Computed values

Al<sub>3</sub>ScLa<sub>2</sub>O<sub>9</sub> [P-3m1, #164]
functional: DFT (PBE)
heat of formation: -3.11 eV per atom

HfN [F-43m]
functional: r2SCAN meta-GGA
remark: doubtful: it includes the strain energy of another functional's geometry
total energy with respect to the P63/mmc structure: 239.7 meV/atom